First-principles data

r2SCAN with HSE06 band edges gives a Li_Ca center in CaB4S7 (Pmn2_1) (remark: further charges may be stable) a zero-phonon line energy E_ZPL for capture of an electron by the defect with charge 0 of 3.19 eV, a Franck–Condon relaxation energy on electron trapping by the 0 charge state of 0.38 eV, an average phonon energy for electron capture in charge state 0 of 51 meV, a classical energy barrier to non-radiative electron capture by the defect in charge state 0 of 5.15 eV, a peak photon energy emitted if electron capture by the 0 charge state is radiative of 2.81 eV and a 300 K emission peak width (FWHM) for capture of a CBM electron by the 0 charge state of 0.38 eV.